W_Co substitutional defect at the Σ5 (310)[001] symmetric tilt GB in CoSi₂ (fluorite), areal solute density 1/0.89 nm⁻²
functional: RPBE
remark: not checked against measurements; a lower, rearranged form isn't counted; the solute relaxes over 1 Å off that site
segregation energy from its most stable form, off the lattice sites beside an empty Co site, in bulk CoSi2 (negative if bound) (most stable site): -1.99 eV